First-principles data

ωB97M-V/SMD//B3LYP-D4 predicts that the aqueous cleavage of the Si-Si bond of SiH-Si under the dimer of a nine-atom cage cut from Si(100) and capped with H (a cluster model of silicon) by OH⁻ (3 further explicit waters, etchant at 1 mol/L, associative path) (remark: this method missed its lab check; the change with temperature is unreliable) has a Gibbs free energy barrier at 80 °C (largest rise from the reactants or any preceding minimum) of 60.4 kJ/mol and a log10 of the per-bond transition state theory rate in s⁻¹ at 80 °C in 1 M etchant of 3.9.

r²SCAN-D4/SMD//B3LYP-D4 predicts that the reaction of HF with Si(OH)2(CH2Cl)(OSiH3) in water to give SiH3(OH) and SiF(OH)2(CH2Cl) (un-ionized molecules at 1 M in pure water, without explicit solvation) (remark: checked against only a few measurements; the continuum hydrates HF too weakly) has a change in Gibbs energy on reaction at 25 °C of -29.7 kJ/mol.

LAK on r²SCAN geometries gives Si (Fd-3m) with Sn on 3.12% of the Si sites (1.5×10²¹ cm⁻³) (periodic array of neutral dopants, at the undoped r2SCAN lattice, no spin-orbit coupling) (remark: not checked against measurements) a v_doped/v_undoped (conduction band velocity, supercell folding corrected, at the filling level for one electron per dopant) of 1.01, a conduction-band unfolding weight at the nominal Fermi energy for one electron per impurity of 98 %, a Sn-projected weight of the conduction band at the EF expected for one electron per dopant of 4.5 % and a host CB weight on the substitution site before doping (at EF for one electron per dopant) of 3.1 %.

LAK + Boltzmann transport gives L12 Al3Lu(111) with a flat, clean surface (120 Å² surface cell) (remark: the same calculation in r2SCAN missed its lab check on pure metals) a 1 − p, with p the Fuchs specularity parameter (0 for specular reflection) of 0.643, a thickness-normalised excess resistivity Δρ·d for one surface of a thick film of 14.22 μΩ cm nm, a complement of the specularity parameter, 1 - p, before structural relaxation (0 for specular scattering) of 0.665 and a thickness-normalized surface resistivity contribution, Δρ·t per surface, thick film, hypothetical perfectly diffuse surface of 22.10 μΩ cm nm.